Calculations on the C-S pair (interstitial C and S on Mo's site) in Mo (space group Im-3m) (108-site supercell, 2.79 Å apart, sharing no host neighbours, C beside 5 Mo) with r2SCAN (remark: not checked against measurements; the interaction reaches far, so further shells and periodic images may matter; may not be converged with the k-mesh) yield a binding energy of the complex (positive if association is favoured) of 0.108 eV.